DFT results

[SevenNet-l3i5 (machine-learned potential)] NbSe2 (niobium diselenide) (space group P6_3/mmc), In-on-Nb substitution (In_Nb) (site 2 of 2), 1 in 12 (remark: doubtful: it includes the strain energy of another functional's geometry): ΔE_sub = 2.17 eV